Calculated properties

HSE06 hybrid DFT predicts that the thallium nickel gallium oxide TlNiGaO₄ (Imma, #74) has a calculated band gap of 1.86 eV.